Computed values

Si: the Si(001) surface with 2 Cl and 2 Ge added, structure 5f7779 was studied in PBEsol, where its energy from the start equals -0.48 eV.